First-principles data

Task: estimate the harmonic transition-state theory on rev-vdW-DF2 result for Ta((CH₃)₃CN)* → Ta* + (CH₃)₃CN* on the Si-terminated TaSi₂(10-12) surface (remark: this method missed its lab check on barriers).
Answer: log10 of the rate constant of the forward reaction in s⁻¹ at 200 °C 0.9, log10 of the rate constant of the forward reaction in s⁻¹ at 300 °C 3.0, log10 of the rate constant of the forward reaction in s⁻¹ at 400 °C 4.5 and log10 of the reverse rate constant in s⁻¹ at 300 °C, per site at unit coverages 9.0

Q: What does harmonic transition-state theory on optB88-vdW//rev-vdW-DF2 give for the elementary step SiHI₂* → SiHI* + I* on Si-terminated MoSi₂(10-11) (hexagonal phase) (remark: the same calculation in rev-vdW-DF2 missed its lab check on barriers; the surface itself rearranges; an adsorbate has partly split)?
A: The log10 of the rate constant of the forward reaction in s⁻¹ at 200 °C is 11.7, the log10 of the rate constant of the forward reaction in s⁻¹ at 300 °C is 11.9 and the log10 of the rate constant of the forward reaction in s⁻¹ at 400 °C is 12.0.

Task: estimate the harmonic transition-state theory on r²SCAN+rVV10//rev-vdW-DF2 result for the Rh(CH₂CHCH₂)* → Rh(CH₂CCH₂)* + H* step on the Si-terminated RhSi(011) slab (MnP prototype, axes b < a < c) (remark: the same calculation in rev-vdW-DF2 missed its lab check on barriers; the barrier may be too low, as DFT didn't follow the whole path).
Answer: log10 of the rate constant of the forward reaction in s⁻¹ at 200 °C -1.7, log10 of the rate constant of the forward reaction in s⁻¹ at 300 °C 1.1, log10 of the rate constant of the forward reaction in s⁻¹ at 400 °C 3.0 and log10 of the reverse rate constant in s⁻¹ at 300 °C, per site at unit coverages 6.8

Task: estimate the harmonic transition-state theory on optB88-vdW//rev-vdW-DF2 result for the ligand dissociation step Al(N(CH₃)₂)(CH₃)₂_ads → Al(CH₃)₂_ads + N(CH₃)₂_ads on the Al-terminated Al₃Ta(110) slab (remark: the same calculation in rev-vdW-DF2 missed its lab check on barriers).
Answer: log10 of the rate constant of the forward reaction in s⁻¹ at 200 °C 4.5, log10 of the rate constant of the forward reaction in s⁻¹ at 300 °C 6.1, log10 of the rate constant of the forward reaction in s⁻¹ at 400 °C 7.2, log10 of the reverse rate constant in s⁻¹ at 300 °C, per site at unit coverages 8.0 and log10 γ at 300 °C, γ = reaction probability per gas-surface collision 0.0

Task: estimate the harmonic transition-state theory on r²SCAN+rVV10//rev-vdW-DF2 result for Al(CH₃)* → Al* + CH₃* on Mo(111) (remark: the same calculation in rev-vdW-DF2 missed its lab check on barriers).
Answer: log10 of the rate constant of the forward reaction in s⁻¹ at 200 °C 9.9, log10 of the rate constant of the forward reaction in s⁻¹ at 300 °C 10.5, log10 of the rate constant of the forward reaction in s⁻¹ at 400 °C 11.0 and log10 of the reverse rate constant in s⁻¹ at 300 °C, per site at unit coverages 8.5

Q: What does harmonic transition-state theory on optB88-vdW//rev-vdW-DF2 give for the elementary step cyclo[CCCH₂CH₂CHCHCHCH₂]* → cyclo[CCCH₂CHCHCHCHCH₂]* + H* on the Al/Ir-terminated IrAl(110) surface (remark: the same calculation in rev-vdW-DF2 missed its lab check on barriers)?
A: The log10 of the rate constant of the forward reaction in s⁻¹ at 200 °C is 6.4, the log10 of the rate constant of the forward reaction in s⁻¹ at 300 °C is 7.6, the log10 of the rate constant of the forward reaction in s⁻¹ at 400 °C is 8.5 and the log10 of the reverse rate constant in s⁻¹ at 300 °C, per site at unit coverages is 2.5.

Task: estimate the harmonic transition-state theory on RPBE//rev-vdW-DF2 result for the reaction Rh(hfac)(CO)2* → Rh(CO)2* + hfac* on Rh(211) (hfac: hexafluoroacetylacetonate) (remark: DFT didn't follow the whole path).
Answer: log10 of the rate constant of the forward reaction in s⁻¹ at 200 °C 7.1, log10 of the rate constant of the forward reaction in s⁻¹ at 300 °C 8.1, log10 of the rate constant of the forward reaction in s⁻¹ at 400 °C 8.8, log10 of the reverse rate constant in s⁻¹ at 300 °C, per site at unit coverages 8.2 and log10 γ at 300 °C, γ = reaction probability per gas-surface collision 0.0

Task: estimate the harmonic transition-state theory on optB88-vdW//rev-vdW-DF2 result for the reaction CHNH2* → CHNH* + H* on Si-terminated PtSi(011) (axes b < a < c) (remark: the same calculation in rev-vdW-DF2 missed its lab check on barriers).
Answer: log10 of the rate constant of the forward reaction in s⁻¹ at 200 °C 5.6, log10 of the rate constant of the forward reaction in s⁻¹ at 300 °C 6.8, log10 of the rate constant of the forward reaction in s⁻¹ at 400 °C 7.7 and log10 of the reverse rate constant in s⁻¹ at 300 °C, per site at unit coverages 5.2

Task: estimate the harmonic transition-state theory on r²SCAN+rVV10//rev-vdW-DF2 result for SiCl₂N(CH₃)₂* → N(CH₃)₂* + SiCl₂* over the Si-terminated (011) facet of IrSi (b < a < c) (remark: the same calculation in rev-vdW-DF2 missed its lab check on barriers).
Answer: log10 of the rate constant of the forward reaction in s⁻¹ at 200 °C 7.5, log10 of the rate constant of the forward reaction in s⁻¹ at 300 °C 8.6, log10 of the rate constant of the forward reaction in s⁻¹ at 400 °C 9.3 and log10 of the reverse rate constant in s⁻¹ at 300 °C, per site at unit coverages 8.4

Q: What does harmonic transition-state theory on RPBE//rev-vdW-DF2 give for the reaction Sc(Me-amd)2* → Sc(Me-amd)* + Me-amd* on Al/Sc-terminated Al3Sc(111) (Me-amd: N,N'-dimethylacetamidinate)?
A: The log10 of the rate constant of the forward reaction in s⁻¹ at 200 °C is -0.7, the log10 of the rate constant of the forward reaction in s⁻¹ at 300 °C is 1.5, the log10 of the rate constant of the forward reaction in s⁻¹ at 400 °C is 3.0 and the log10 of the reverse rate constant in s⁻¹ at 300 °C, per site at unit coverages is 10.8.

Q: What does harmonic transition-state theory on RPBE//rev-vdW-DF2 give for the reaction CH3CO* → CH3* + CO* on W(110)?
A: The log10 of the rate constant of the forward reaction in s⁻¹ at 200 °C is -1.8, the log10 of the rate constant of the forward reaction in s⁻¹ at 300 °C is 0.9, the log10 of the rate constant of the forward reaction in s⁻¹ at 400 °C is 2.8 and the log10 of the reverse rate constant in s⁻¹ at 300 °C, per site at unit coverages is 0.0.

Q: What does harmonic transition-state theory on rev-vdW-DF2 give for the decomposition of surface-bound RuO₃ to surface-bound RuO₂ and O on Ru(0001) already carrying 9.8 O adatoms per nm² (A = 1.02 nm²) (remark: this method missed its lab check on clean surfaces' barriers)?
A: The log10 of the rate constant of the forward reaction in s⁻¹ at 200 °C is 8.7, the log10 of the rate constant of the forward reaction in s⁻¹ at 300 °C is 9.5, the log10 of the rate constant of the forward reaction in s⁻¹ at 400 °C is 10.1 and the log10 of the reverse rate constant in s⁻¹ at 300 °C, per site at unit coverages is 6.7.

Task: estimate the harmonic transition-state theory on RPBE//rev-vdW-DF2 result for the reaction MoO2(NH)Cl2* → MoO2(HCl)NCl* on Mo/N-terminated β-Mo2N(001) (remark: no saddle was found on the path).
Answer: log10 of the rate constant of the forward reaction in s⁻¹ at 200 °C 1.7, log10 of the rate constant of the forward reaction in s⁻¹ at 300 °C 3.8 and log10 of the rate constant of the forward reaction in s⁻¹ at 400 °C 5.4

Task: estimate the harmonic transition-state theory on rev-vdW-DF2 result for the reaction CH3N(C)CH2* → CH3NC* + CH2* on Ir(111) (remark: this method missed its lab check on barriers; the barrier may be too low, as DFT didn't follow the whole path).
Answer: log10 of the rate constant of the forward reaction in s⁻¹ at 200 °C 5.6, log10 of the rate constant of the forward reaction in s⁻¹ at 300 °C 7.1, log10 of the rate constant of the forward reaction in s⁻¹ at 400 °C 8.1 and log10 of the reverse rate constant in s⁻¹ at 300 °C, per site at unit coverages 4.5

Task: estimate the harmonic transition-state theory on optB88-vdW//rev-vdW-DF2 result for the reaction AlH2(Cp)* → AlH2* + (Cp)* on Al/Co-terminated CoAl(110) (remark: the same calculation in rev-vdW-DF2 missed its lab check on barriers; the program warned about an electronic state).
Answer: log10 of the rate constant of the forward reaction in s⁻¹ at 200 °C 6.9, log10 of the rate constant of the forward reaction in s⁻¹ at 300 °C 8.0, log10 of the rate constant of the forward reaction in s⁻¹ at 400 °C 8.9, log10 of the reverse rate constant in s⁻¹ at 300 °C, per site at unit coverages 9.3 and log10 γ at 300 °C, γ = reaction probability per gas-surface collision 0.0

Task: estimate the harmonic transition-state theory on optB88-vdW//rev-vdW-DF2 result for SiH₂N(CH₃)₂* → SiHN(CH₃)₂* + H* on the Si-terminated tetragonal WSi₂(112) surface (remark: the same calculation in rev-vdW-DF2 missed its lab check on barriers).
Answer: log10 of the rate constant of the forward reaction in s⁻¹ at 200 °C 7.5, log10 of the rate constant of the forward reaction in s⁻¹ at 300 °C 8.5 and log10 of the rate constant of the forward reaction in s⁻¹ at 400 °C 9.2

Task: estimate the harmonic transition-state theory on r²SCAN+rVV10//rev-vdW-DF2 result for the reaction Ni(Me-amd)* + H* → Ni* + HMe-amd* on Al/Ni-terminated NiAl(110) (HMe-amd: N,N'-dimethylacetamidine, Me-amd: N,N'-dimethylacetamidinate) (remark: the same calculation in rev-vdW-DF2 missed its lab check on barriers; the saddle is only one stage's, and another may be higher; DFT didn't follow the whole path).
Answer: log10 k_fwd (s⁻¹ per site, unit coverages) at 200 °C 0.0, log10 k_fwd (s⁻¹ per site, unit coverages) at 300 °C 2.3, log10 k_fwd (s⁻¹ per site, unit coverages) at 400 °C 4.0 and log10 of the reverse rate constant in s⁻¹ at 300 °C, per site at unit coverages 10.6

Q: What does harmonic transition-state theory on RPBE//rev-vdW-DF2 give for the reaction Cu(acac)2* + H* → Cu(acac)* + Hacac* on Al-terminated θ-CuAl2(001) (Hacac: acetylacetone (enol), acac: acetylacetonate) (remark: a bond is so stretched that an adsorbate may be little more than its pieces; the barrier may be far too high, as the path may not begin at the reactant's lowest pose)?
A: The log10 k_fwd (s⁻¹ per site, unit coverages) at 200 °C is -8.0, the log10 k_fwd (s⁻¹ per site, unit coverages) at 300 °C is -4.3 and the log10 k_fwd (s⁻¹ per site, unit coverages) at 400 °C is -1.6.

Q: What does harmonic transition-state theory on optB88-vdW//rev-vdW-DF2 give for surface decomposition of CH₃OH* to CH₃O* + H* on the Al termination of RuAl(100) (remark: the same calculation in rev-vdW-DF2 missed its lab check on barriers)?
A: The log10 of the rate constant of the forward reaction in s⁻¹ at 200 °C is 10.6, the log10 of the rate constant of the forward reaction in s⁻¹ at 300 °C is 11.0, the log10 of the rate constant of the forward reaction in s⁻¹ at 400 °C is 11.2, the log10 of the reverse rate constant in s⁻¹ at 300 °C, per site at unit coverages is 0.8 and the log10 γ at 300 °C, γ = reaction probability per gas-surface collision is 0.0.

Task: estimate the harmonic transition-state theory on rev-vdW-DF2 result for H abstraction from N₂H₄* by Me-amd* yielding NH₂NH* and HMe-amd* on the (111) surface of copper (HMe-amd: N,N'-dimethylacetamidine, Me-amd: N,N'-dimethylacetamidinate) (remark: this method missed its lab check on barriers).
Answer: log10 k_fwd (s⁻¹ per site, unit coverages) at 200 °C 7.5, log10 k_fwd (s⁻¹ per site, unit coverages) at 300 °C 8.1, log10 k_fwd (s⁻¹ per site, unit coverages) at 400 °C 8.5 and log10 of the reverse rate constant in s⁻¹ at 300 °C, per site at unit coverages 9.6

Q: What does harmonic transition-state theory on RPBE//rev-vdW-DF2 give for the reaction Si2Cl6* → 2 SiCl3* on Si-terminated C54-TiSi2(111) (remark: only an estimate, as no saddle converged; the reactant is unbound in this method, so this means little)?
A: The log10 of the rate constant of the forward reaction in s⁻¹ at 200 °C is -2.7, the log10 of the rate constant of the forward reaction in s⁻¹ at 300 °C is 0.1 and the log10 of the rate constant of the forward reaction in s⁻¹ at 400 °C is 2.1.

Q: What does harmonic transition-state theory on r²SCAN+rVV10//rev-vdW-DF2 give for the elementary step CHCOH* + * → COH* + CH* on Ni(111) (remark: the same calculation in rev-vdW-DF2 missed its lab check on barriers)?
A: The log10 of the rate constant of the forward reaction in s⁻¹ at 200 °C is 2.2, the log10 of the rate constant of the forward reaction in s⁻¹ at 300 °C is 4.1, the log10 of the rate constant of the forward reaction in s⁻¹ at 400 °C is 5.4, the log10 of the reverse rate constant in s⁻¹ at 300 °C, per site at unit coverages is 5.0 and the log10 γ at 300 °C, γ = reaction probability per gas-surface collision is 0.0.

Task: estimate the harmonic transition-state theory on rev-vdW-DF2 result for the reaction Ni(CH2CHCH2)(Cp)* → Ni(Cp)* + CH2CHCH2* on Ni-terminated δ-Ni2Si(100) (axes b < a < c) (remark: this method missed its lab check on barriers; the saddle is mainly another motion than the bond's breaking).
Answer: log10 of the rate constant of the forward reaction in s⁻¹ at 200 °C 11.0, log10 of the rate constant of the forward reaction in s⁻¹ at 300 °C 11.3, log10 of the rate constant of the forward reaction in s⁻¹ at 400 °C 11.6, log10 of the reverse rate constant in s⁻¹ at 300 °C, per site at unit coverages 7.0 and log10 γ at 300 °C, γ = reaction probability per gas-surface collision 0.0

Q: What does harmonic transition-state theory on RPBE//rev-vdW-DF2 give for the reaction Al(CH3CH(CH2)CH3)3Cl* + TiCl3* → Al(CH3CH(CH2)CH3)2Cl* + Ti(CH3CH(CH2)CH3)Cl3* on Al-terminated γ-TiAl(110) (remark: may include the slab's own magnetism)?
A: The log10 k_fwd (s⁻¹ per site, unit coverages) at 200 °C is 3.2, the log10 k_fwd (s⁻¹ per site, unit coverages) at 300 °C is 4.8 and the log10 k_fwd (s⁻¹ per site, unit coverages) at 400 °C is 5.9.